{"compound": "Fm-3m Co2MnGe(110) on Cmc21 HfGeTe4(010)", "method": "r2SCAN+rVV10", "shortest distance across the interface [angstrom]": 2.50, "interface dipole potential [eV]": -0.09}
{"compound": "PdCoO₂(011̄2)/GaAs(110) interface", "method": "r2SCAN+rVV10", "shortest distance across the interface [angstrom]": 1.90, "interface dipole potential [eV]": 0.54}
{"compound": "Si₃Ge(110) [diamond structure (100)]/ZnSnP₂(100) interface", "method": "r2SCAN+rVV10", "minimum film–substrate interatomic distance [angstrom]": 2.33}
{"compound": "ThN(100)/MgAl₂O₄(100) interface", "method": "r2SCAN+rVV10", "shortest distance across the interface [angstrom]": 1.97}